Compound  Space group  Case  Theory  Remark  Result
reaction of AlH(CH3)2 with Si2Cl6 to form Al(SiCl3)(CH3)2 and SiHCl3 in the gas phase  -  -  PBE0-D3(BJ)//ωB97X-D3(BJ)  not checked against measurements; a far lower saddle may exist  activation enthalpy ΔH‡ at 298 K for the singlet pathway from isolated reactants 41.6 kJ/mol
decomposition of adsorbed CHCHCHC to adsorbed CHCHC and adsorbed CH on the Pt(111) surface  -  -  harmonic transition-state theory on r2SCAN+rVV10//rev-vdW-DF2  the same calculation in rev-vdW-DF2 missed its lab check on barriers  base-10 logarithm of the forward reaction rate constant in s⁻¹ at 200 °C 1.8; base-10 logarithm of the forward reaction rate constant in s⁻¹ at 300 °C 3.7; base-10 logarithm of the forward reaction rate constant in s⁻¹ at 400 °C 5.1; log10 of the site-normalized backward rate constant in s⁻¹ at unit coverages, 300 °C 0.3
the reaction CH3C(O)CC(CH3)O* → CH3CCC(CH3)O* + O* on Ru/Si-terminated CsCl-type RuSi(110)  -  -  rev-vdW-DF2  this method missed its lab check  ETS − EIS, with the adsorbed reactant as initial state 1.03 eV
the gas-phase dissociation SiF2BrI⁻ → SiF2I + Br⁻  -  -  ωB97M-V//ωB97X-D3(BJ)  not checked against measurements  E_diss at 0 K 1.91 eV
pristine TiN(100)  -  reaction Ru(chd)(CO)3 → Ru(chd)(CO)2* + CO* (Ru(chd)(CO)3 = tricarbonyl(1,3-cyclohexadiene)ruthenium) at a full inhibitor layer of butanal (bound by butanal → C4H7O* + ½ H2; 5.6 per nm²), less one molecule per cell,, 1.78 nm² surface unit cell, gas-phase pressure of 10 Pa  transition-state theory on r2SCAN+rVV10  not checked against measurements; its electronic state is in doubt; the product can fall back, so it assumes a further step that takes 1 s; with estimated vibrations  log10 of the net turnover frequency in s⁻¹ at 150 °C, neglecting competing reactions -23.1; log10 of the net turnover frequency in s⁻¹ at 250 °C, neglecting competing reactions -21.6; log10 of the net turnover frequency in s⁻¹ at 350 °C, neglecting competing reactions -20.6
YZn3  Pnma  r²SCAN geometry, b < a < c setting  PBEsol  -  resistivity–mean free path product for transport along a, constant-λ approximation 17.0 ×10⁻¹⁶ Ω m²; b-axis ρ₀λ figure of merit in the constant-mean-free-path approximation 14.2 ×10⁻¹⁶ Ω m²; ρ₀λ product along c (constant mean free path approximation) 23.1 ×10⁻¹⁶ Ω m²; ratio λ/⟨σ⟩ of mean free path to direction-averaged conductivity (constant λ) 17.4 ×10⁻¹⁶ Ω m²
InGaZnO4 quenched into the amorphous state at 270 K ps⁻¹  -  In atom (bonded to 4 O and 1 H; to 5 O without the defect; 2.32 Å from the defect) at an O vacancy holding one H (charge +1; as H on metal; the missing O was bonded to 2 In and 1 Ga; nearest metals Ga at 1.9 Å, In at 2.3 Å, In at 2.6 Å, Zn at 2.8 Å and In at 3.1 Å)  HSE06 on r2SCAN geometries  such values missed their lab check, which had only other elements; a learned potential made the glass  C_Q(¹¹⁵In) 447 MHz
gaseous CoF(CO)2  -  name: dicarbonylfluorocobalt  CCSD(T)//ωB97X-D3(BJ)  not checked against measurements; a large triples correction  adiabatic IP 8.49 eV
amorphous Si3N4 film surface with NH2 and NH site densities of 4.3 and 4.3 nm⁻², respectively  -  MoCl5 adsorbed on a full inhibitor layer of CF3COOH (bound by CF3COOH + NH2* → C2O2F3* + NH3; 3.4 per nm²), less one molecule per cell,, lateral cell area: 1.16 nm²  rev-vdW-DF2//r2SCAN+rVV10  not checked against measurements; one patch of a glass that a learned potential made; the slab has a lower form  adsorption energy for molecular (undissociated) adsorption, negative if favourable -0.88 eV
an O vacancy holding one H in amorphous Ga-Zn oxide (Ga:Zn = 5:1)  -  charge +1, with H bonded to Ga at 1.56 Å, Zn at 2.11 Å, and 2.54 Å from the nearest O  r2SCAN  a learned potential made the glass; this method's wavenumbers just missed their lab check  ω_max of H (harmonic) 1906 1/cm; Bader charge of H -0.41 e
Si3H8* → SiH3SiHSiH3* + H* step on the Si-terminated IrSi(011) slab (axes b < a < c)  -  -  harmonic transition-state theory on r2SCAN+rVV10//rev-vdW-DF2  the same calculation in rev-vdW-DF2 missed its lab check on barriers; it probably has a faster way to split; no saddle was found on the path  log10 of the reaction probability per incident gas molecule at 300 °C 0.0
gas-phase reaction AsH3 + H2O → AsH2(OH) + H2  -  -  PBE0-D3(BJ)  -  absolute value of the TS imaginary frequency 1307 1/cm; breaking O-H bond length in the transition state 1.123 Å; breaking As-H bond length in the transition state 1.979 Å; interatomic distance of the forming hydrogen-hydrogen bond in the transition structure 1.134 Å; forming As-O bond length in the transition state 2.049 Å
3-atom Cu nucleus on low-cristobalite SiO2(101) carrying 4.9 Si-H surface species per nm²  -  -  r2SCAN+rVV10  this method missed its lab check; reactions weren't searched for, so a lower one may exist  energy of the surface-bond-breaking configuration relative to the lowest-energy intact configuration -0.73 eV
the aqueous equilibrium [Cu(H2O)6]²⁺ + C3H6NO2⁻ ⇌ [Cu(C3H6NO2)(H2O)3]⁺ + 3 H2O  -  ligand, in any protonation state: L-alaninate  ωB97M-V/SMD//B3LYP-D4 with 12 explicit outer waters  this method missed its lab check; the method's mean absolute error on like measurements is 1.8 log units  log10 of the association constant at 25 °C 11.5; standard Gibbs energy of reaction (ΔrG°) at 25 °C -65.9 kJ/mol
breaking of the Ge-O bond in a cluster model of GeO2, Ge(OH)2F-OGe(OH)3, on reaction with HF in the aqueous phase  -  associative attack at 1 molar etchant, with 3 more water molecules included explicitly  PBE0-D3(BJ)/SMD//B3LYP-D4  this method missed its lab check; in ωB97M-V/SMD it lies below a neighboring minimum, so is no barrier from that side  Gibbs free energy of the second transition state (H transfer) relative to the separated reactants at 25 °C 0.7 kJ/mol; G(TS4) − G(separated reactants) for H transfer at 25 °C 13.1 kJ/mol; Gibbs free energy of TS5 (H transfer) relative to the separated reactants at 25 °C 22.0 kJ/mol
sapphire (Al2O3)  -  F-for-O substitution paired with a C-for-Al substitution, charge 0, atom: F with 3 Al at 1.84 to 2.09 Å, part of the defect  r2SCAN  -  F Bader charge q (ground state) -0.92 e
formation of the ClCO⁺/H⁻ ion pair in electron collisions with free HCOCl molecules  -  -  CCSD(T)//ωB97X-D3(BJ)  not checked against measurements  thermochemical threshold at 0 K 11.46 eV
SiHF/C49-TiSi2(021) (Si-terminated, a < c < b)  -  -  RPBE//rev-vdW-DF2  the same calculation in rev-vdW-DF2 missed its lab check  formation energy taking HF(g), SiH4(g) and H2(g) as reference states -1.26 eV
an adlayer of CH2CHCH2 on Ni/Si-terminated NiSi(010) (axes b < a < c)  -  1.16 nm² cell  r2SCAN+rVV10//rev-vdW-DF2  not checked against measurements; lies above a mixture of thinner and denser layers in rev-vdW-DF2  average formation energy per adsorbate at a coverage of 6.1 nm⁻², relative to gas-phase CH4 and H2 2.89 eV
a-In–Ga–Zn–O with cation ratio In:Ga:Zn = 2:2:1  -  In atom (bonded to 6 O; 2.45 Å from the defect) at interstitial H (charge -1; as a hydroxyl; nearest metals Ga at 2.4 Å, In at 2.4 Å, Zn at 2.5 Å, Zn at 2.7 Å and In at 3.1 Å)  HSE06 on r2SCAN geometries  such values missed their lab check, which had only other elements; a learned potential made the glass; metals trap two of the electrons, and in HSE06 such forms are almost never as stable as charge +1; includes a lasting rearrangement of the glass  C_Q(¹¹⁵In) 209 MHz
a free-standing (100) film of 6 cation layers cut from polar orthorhombic (Pca21) HfO2  -  polar axis c, 1×2 cell, bare, doped with 2 Al for Hf and 1 O vacancy per 51 Å² cell, dopants in the outermost cation layer  r2SCAN on r2SCAN+rVV10 geometries  not checked against measurements; the doped film is only metastable  Al incorporation energy with corundum as the source and monoclinic HfO2 as the sink -0.029 eV per Al; dopant-induced shift in the vacuum-level step ΔE_vac (dopant side minus far side) 0.45 eV
bare Cu(111)  -  pentakis(dimethylamido)tantalum adsorbed on a full inhibitor layer of acetic acid (bound by AcOH → C2H3O2* + ½ H2; 6.7 per nm²), 1.48 nm² cell, gas at 10 Pa  transition-state theory on rev-vdW-DF2//r2SCAN+rVV10  not checked against measurements; with estimated vibrations  log10 θ_mol,eq (fractional, non-reactive) at 250 °C -11.9
Si2N2O  Cmc21  Si vacancy paired with the O vacancy, charge -3, spin 1/2, about C1 symmetry, nucleus: Si with 3 N at 1.74 to 1.76 Å, with the most spin  HSE06  -  integrated spin magnetization in the atom's Voronoi volume 0.682 electrons; s-orbital spin population in the atom's PAW sphere 0.121 electrons; PAW-sphere p spin population of the atom 0.176 electrons; d-projected spin magnetization within the atom's PAW sphere 0.010 electrons
an isolated pair of neutral P and Se atoms  -  lowest electronic state found  scalar-relativistic r2SCAN  -  HOMO energy at 1.8 Å -4.25 eV; HOMO energy at 2 Å -4.78 eV
Al-terminated θ-CuAl2(100) roughened by a half-monolayer strip of its own atoms between two straight steps  -  cut with its top layer 1.09 Å above the next (Al) layer, steps about 12.0 Å apart, 115 Å² surface cell  PBEsol + Boltzmann transport  the same calculation in r2SCAN missed its lab check on pure metals; the bare face reconstructs in this cell  1 - p (0 for a specular surface) 0.791; thickness-normalized surface resistivity contribution, Δρ·t per surface, thick film, current-direction average 11.18 μΩ cm nm; thick-film resistivity increase times thickness per surface for current along [001], parallel to the steps 8.65 μΩ cm nm; surface-scattering resistivity × thickness per surface of a thick film, for transport across the steps along [010] 13.69 μΩ cm nm
clean (001)-oriented slab of monoclinic WO3  -  etch step NF3(g) → 2 F (each on 1 W) + NF (on 1 O) (NF3 breaking its N-F bond), lateral cell area of 1.08 nm²  transition-state theory on r2SCAN+rVV10  not checked against measurements  log10 of the rate per vacant site in s⁻¹ for barrier crossing from the gas phase, 1 Torr and 25 °C -4.1; log10 of the rate per vacant site in s⁻¹ for barrier crossing from the gas phase, 1 Torr and 250 °C -1.8; log10 of the rate per vacant site in s⁻¹ for barrier crossing from the gas phase, 1 Torr and 600 °C -0.4; log10 of the rate coefficient in s⁻¹ for crossing the activation barrier from the adsorbed state, 25 °C -0.3; log10 of the rate coefficient in s⁻¹ for crossing the activation barrier from the adsorbed state, 250 °C 5.1; log10 of the rate coefficient in s⁻¹ for crossing the activation barrier from the adsorbed state, 600 °C 8.0
wurtzite GaN  P63mc  P on N's site next to interstitial F, charge 0, spin 1/2, about Cs symmetry, nucleus: Ga with 4 N at 1.96 to 1.98 Å, 3.18 Å from the atom with the most spin  r2SCAN on HSE06 geometries  this charge is never the stable one  e²qQ/h for ⁶⁹Ga -5.87 MHz; integrated spin magnetization in the atom's Voronoi volume -0.001 electrons
the aqueous cleavage of the Ge-Ge bond of Ge(GeH3)(OH)2-GeH3 (a cluster model of germanium) by F⁻ with NH4⁺  -  3 further explicit waters, etchant at 1 mol/L, its parts already together, associative path  B3LYP-D4/C-PCM  this method missed its lab check; ωB97M-V's barriers for Ge and SiGe are far above those from measured etch rates  G(top) − G(bottom) at 25 °C for the two points that set the ωB97M-V barrier 121.6 kJ/mol
Ti substituting for one Sc atom at a depth of 0.2 Å in Al/Sc-terminated Al3Sc(111)  -  -  rev-vdW-DF2  this method missed its lab check on pure metals  substitutional formation energy E_form (Ti supplied by solid titanium, Sc removed to solid scandium) 0.17 eV; ΔE_seg (this site minus the equivalent site at 4.9 Å depth) -0.16 eV
SiCl4 on the fluorinated (0001) surface of wurtzite ZnO, bridging F density 5.6 nm⁻²  -  molecular adsorbate, areal density 0.92 nm⁻²  r2SCAN+rVV10  the slab has an unscreened polarization field; at best metastable, as a reacted form is lower in r2SCAN+rVV10; a bond of the surface opens  shortest Cl(adsorbate)-Zn(surface) bond length 2.44 Å; shortest Si(adsorbate)-F(surface) bond length 1.63 Å; largest-magnitude change in Si-Cl bond length on adsorption (signed) 0.240 Å
Pca2₁ Hf0.5Zr0.5O2 with 6.25% Ti on the cation sites  -  (001) layer under equibiaxial strain of +2%, one Hf15Zr15Ti2O64 special quasi-random cell, domain-wall-free switching through Pbcm with oxygen displaced across the cation layers  r2SCAN+rVV10  -  volume per cation site at the transition state 33.06 Å3; theoretical electronic band gap (at the transition state) 3.16 eV
H_fcc/Ru(0001) at θ_H = 1  -  surface Ru atom (bonded to H and 9 Ru, and to C of the adsorbate; level with the adsorbate-free surface's top heavy atom) beside reacted 3-hexyne (turned into C6H11 (with H from the slab, on H and Ru)), areal coverage of 0.99 per square nanometer  RPBE ΔSCF on r2SCAN+rVV10 geometries  its lab check passed, but had no case like this; other products may be lower  EB(Ru 3d5/2) (EF = 0, calibrated to one experimental line) 279.80 eV; XPS chemical shift of Ru 3d5/2 from the substrate component -0.20 eV